DFT results

DFT (r2SCAN) run on Y12ZrPd12Sn11 (Amm2) (remark: the magnetic order is undecided) finished: magnetic moment = 0.01 μB/atom
DFT (r2SCAN) run on Be7C2N2 (Fd-3m) finished: magnetic moment = 0.00 μB/atom